{"compound": "C7H4Cl2Se", "space_group": "P21/m", "method": "PBEsol+D3(BJ)", "calculated minimum vertical band gap [eV]": 0.863}
{"compound": "Zr2MnIr2NiAl2", "space_group": "P-4m2", "method": "BLYP", "D(E) averaged from about 0.2 eV below to about 0.2 eV above E_F [states/eV per atom]": 0.513}
{"compound": "Sn2SiGe2", "space_group": "R3m", "method": "r2SCAN", "a-axis lattice constant [Å]": 4.229, "lattice parameter c [Å]": 52.23, "density [g/cm^3]": 5.059, "average nearest-neighbor distance ⟨d_NN⟩ [Å]": 2.540}
{"compound": "Au₄Rh", "space_group": "Immm", "method": "PBEsol", "Θ_D (elastic) [K]": 198.8}